Simulation summary

[LDA] monoclinic InGaO3 (space group Cm), +2% [001] uniaxial strain: CBM effective mass = 0.18 m₀
[LDA] h-boron nitride (space group P63/mmc), ε_biax = +1% in the (0001) plane: strain-induced change in total energy = 5.935 meV/atom, average in-plane stress (tensile positive) = 10.80 GPa
[PBE+D3(BJ)] 3R-molybdenum disulphide (space group R3m), under 6 GPa pressure: lowest q = 0 optical phonon frequency ν_opt (minus sign if imaginary) = 299.9 1/cm
[GGA-PBEsol] 2H-SiC (space group P63mc), +1.5% biaxial strain in the (10-10) plane, other dimensions held: εs = 10.8; vs experimental value: unstrained SiC (α, wurtzite type, P63mc): static permittivity = 10.2
[PET-OMAD-S (machine-learned potential)] Ca4P2O (space group I4/mmm) (remark: without LO-TO splitting): highest optical phonon frequency at Γ = 461 1/cm
[PBE+D3(BJ)] BiTeCl (space group P63mc), +2% biaxial strain in the (0001) plane, other dimensions held (remark: without LO-TO splitting): highest optical phonon frequency at Γ = 184 1/cm
[SevenNet-l3i5 (machine-learned potential)] trigonal CoZn5O6 (space group P3m1) (remark: without LO-TO splitting): highest optical phonon frequency at Γ = 516 1/cm
[GGA-PBE] Ba2TiSnO6 (space group P4/mmm), -1% biaxial strain in the (001) plane: lattice parameter a = 5.736 Å, lattice parameter c = 4.150 Å, ρ = 6.534 g/cc, average nearest-neighbor distance ⟨dNN⟩ = 2.182 Å, smallest first-neighbour distance of oxygen = 1.972 Å, d_max from O to its first coordination shell = 2.084 Å
[vdW-DF-cx] trigonal TaWSSe3 (space group P3m1), uniaxially strained by -3% along [11-20], zero transverse strain: N(E) within ~0.2 eV of EF = 0.440 states/eV per atom
[PET-OMat-S (machine-learned potential)] Ta4CN (space group P312) (remark: without LO-TO splitting): highest optical phonon frequency at Γ = 658 1/cm
[GGA-PBE] ScIn2GaO6 (space group R3), +1.5% biaxial strain in the (0001) plane, other dimensions held: calculated smallest valence-to-conduction band gap at the same k-point = 2.367 eV
[GGA-PBE] tetragonal HfZrGe2O8 (space group P422): calculated band-gap energy = 3.72 eV